First-principles data

BaCl2F7 in P1 / r2SCAN / enthalpy of formation -1.72 eV per atom
GaPdS3 in P4_2/m, #84 / r2SCAN+rVV10 / enthalpy of formation -0.55 eV per atom
GeTcO4 in Cmmm, #65 / HSE06 / enthalpy of formation -1.62 eV per atom
SnInBSe5 in P-1, #2 / r2SCAN+rVV10 / enthalpy of formation -0.36 eV per atom
Sr4CuO5 in P2/m / r2SCAN / enthalpy of formation -2.51 eV per atom
TiBO3 in C2/c, #15 / r2SCAN / enthalpy of formation -2.86 eV per atom
orthorhombic KCN in Pmmn, #59 / r2SCAN / enthalpy of formation -0.38 eV per atom; vs observed: KCN (Fm-3m): formation enthalpy = -113 kJ/mol (298 K)
NbSeO4F in Pmm2, #25 / r2SCAN+rVV10 / enthalpy of formation -1.97 eV per atom
YV6W in I4/mmm / r2SCAN / enthalpy of formation 0.31 eV per atom
Ga2PtCoO6 in R3, #146 / r2SCAN+U / enthalpy of formation -1.52 eV per atom
Ca2RuIn in P3m1 / r2SCAN / enthalpy of formation -0.26 eV per atom
Li2MgFeO4 in C2221 / r2SCAN+U / enthalpy of formation -2.15 eV per atom